DFT results

When AlZr3 [Pmm2] is calculated with PBEsol, the density of states N(E) averaged over approximately EF ± 0.2 eV is 0.988 states/eV per atom, the average band velocity magnitude at EF is 2.402 10⁵ m/s, the polarization-averaged intraband plasma energy is 3.192 eV and the ⟨ρλ⟩ (orientational average) is 16.02 10⁻¹⁶ Ω m².

When VAu2 [I4/mmm] is calculated with RPA@PBEsol (remark: not the ground state; doubtful: it includes the strain energy of another functional's geometry), the formation energy is -0.06 eV per atom.

We ran HSE06 on Ga2PAs [P3m1] (+1.12% shear strain between [11-20] and [1-100]) and found that its lowest zone-center optical phonon frequency (negative if imaginary) is 43.31 cm-1.

We ran SevenNet-0 (machine-learned potential) on HfO6Pb2Zr [R3m] and found that its elastic tensor component C44 is 38.38 GPa, its ν_VRH is 0.315, its polycrystalline P-wave velocity is 4.675 km s⁻¹, its polycrystalline shear wave velocity is 2.431 km s⁻¹ and its Debye temperature from elastic constants is 328.7 K.

In the lab, unstrained MoRh (phase not stated) shows a band gap of 0 eV (a metal, no gap). We ran HSE06 on B19 MoRh [Pmma] (-1.2% uniaxial deformation along [010]) and found that its calculated band-gap energy is 0.00 eV.

When NbV [Fd-3m] is calculated with r2SCAN (remark: without LO-TO splitting), the highest-frequency Γ mode without LO–TO splitting is 237 cm-1.

When TaTiSi [I4/mmm] is calculated with PBEsol, the mean atomic volume is 15.3 Å3/atom.

When ZrSn2S3Se3 [P3m1] (-0.75% uniaxial strain along [11-20]) is calculated with r2SCAN+D3(BJ), the ΔE vs. the undeformed cell is 0.505 meV/atom and the uniaxial tensile stress (negative in compression) is -0.888 GPa.

We ran LDA on CoPt2 [Immm] and found that its magnetization M is 0.84 μ_B/atom.

When CdI2-type S2Si (pressure: 1.5 GPa) is calculated with rev-vdW-DF2, the lowest zone-center optical phonon frequency (negative if imaginary) is 236.1 cm-1, the mean κ_lat (T = 300 K) is 25.50 W m⁻¹ K⁻¹, the κL (⊥ c, 300 K) is 35.66 W m⁻¹ K⁻¹, the phonon thermal conductivity along the c-axis at 300 K is 5.167 W m⁻¹ K⁻¹ and the mean κ_lat of the monoisotopic crystal at T = 300 K is 25.92 W m⁻¹ K⁻¹.

We ran r2SCAN on GeLaNO2 [Imma] and found that its lattice parameter along the a axis is 5.493 Å, its cell length b is 7.552 Å, its unit-cell parameter c is 5.583 Å, its mass density is 7.386 g/cc and its average nearest-neighbor distance is 2.043 Å.

When BaPdP [P63/mmc] (on the lattice of BaCuP) is calculated with r2SCAN, the phonon-limited basal-plane resistivity at 300 K is 21.36 uOhm cm, the electron-phonon mass enhancement parameter λ is 0.477 and the electronic mean free path at T = 300 K is 5.564 nm.

We ran SevenNet-0 (machine-learned potential) on P3SbSn2Zn2 [C2] and found that its arithmetic mean of the Voigt and Reuss shear moduli is 19.09 GPa, its isotropic Young's modulus in the Voigt–Reuss–Hill (VRH) scheme is 51.43 GPa, its ν_VRH is 0.347, its polycrystalline P-wave velocity is 4.120 km s⁻¹, its polycrystalline shear wave velocity is 1.994 km s⁻¹ and its Debye temperature from elastic constants is 227.6 K.

We ran r2SCAN on SeTi [Pm-3m] and found that its mass density is 6.441 g/cc, its average nearest-neighbor distance is 2.769 Å, its lattice parameter along the a axis is 3.198 Å and its avg. NN distance at the Se site (2 neighbors) is 2.769 Å.

When F6Ge4S [R3] is calculated with HSE06+D3(BJ), the bulk modulus is 12 GPa.

We ran PBEsol on AuLuO2 [R-3m] and found that its lowest zone-center optical phonon frequency (negative if imaginary) is 79.45 cm-1, its average high-frequency dielectric constant is 6.058, its long-wavelength refractive index n∞ averaged over polarisation directions is 2.461 and its Δn (ne − no) is -0.188.